GGA-PBEsol gives the (110) face of NbAu [P4/mmm] (6.0 Å thick) a work function of 4.37 eV.
BEEF-vdW predicts that the (11-20) face of AgCu4Al3 [P3m1] (5.5 Å thick) has a work function of 4.39 eV.
GGA-PBEsol gives the (110) face of RuRhAlSi [F-43m] (4.2 Å thick) a work function of 4.90 eV.
r2SCAN+SOC gives the (110) face of MgAgSn [I4/mmm] (9.0 Å thick) a work function of 3.98 eV.
r²SCAN gives the (001) face of Pt8Sn [I4/mmm] (4.0 Å thick) a work function of 5.48 eV.
HISS gives the (10-10) face of La2PdAl6 [P-3m1] (5.2 Å thick) (remark: doubtful) a work function of 2.58 eV.
r²SCAN predicts that the (11-20) surface of ZrNi2Sn [P63/mmc] (10.6 Å film) has a work function of 4.44 eV.
HSE06 gives a film with its surfaces parallel to the (100) planes of Y8Ti (approx. thickness: 10 Å, orientation: {110} (parent cubic basis)) a work function of 3.09 eV.
r²SCAN predicts that a neutral missing Si atom in a sheet of Ti2SiAsTe2 (24-atom simulation cell) has a work function of 4.68 eV.
LDA gives the (100) surface of BaAg2BSe4 [I-42m] (6.8 Å film) a work function of 5.24 eV.
LDA gives a (10-10) film of HfNbCSn (about 8 Å thick) a work function of 3.95 eV.
r²SCAN predicts that the (100) face of CrPd2Au6 [C2/m] (11.5 Å thick) (remark: not the ground state) has a work function of 4.86 eV.
LDA gives the (100) surface of USbTe [P4/nmm] (10.6 Å film) a work function of 4.09 eV.
LDA predicts that the (110) face of Y8FeGa2 [C2/m] (14.3 Å thick) has a work function of 3.33 eV.
GGA-PBEsol gives the (010) face of Y3Zn2Si4 [C2/m] (8.1 Å thick) a work function of 4.12 eV.
HSE06 gives the (100) surface of Mo4Cr3 [I4/mmm] (4.5 Å film) a work function of 3.88 eV.